Simulation summary

Crystal & System & Theory & Remark & Integral reaction energy at this coverage, averaged from zero coverage [eV] \\
\hline
initially bare diamond(100), with symmetric dimers (2×1), after adsorbing 19.8 F per nm² & reaction F(g) → F(surface), 1.01 nm² cell & HSE06//r2SCAN+rVV10 & r2SCAN+rVV10 missed its lab check on metals; a rebuilt layer, which a real surface needn't reach; r2SCAN+rVV10's magnetism here may be an artefact; this coverage is unstable against its neighbours, or a lower structure was missed & -3.79 \\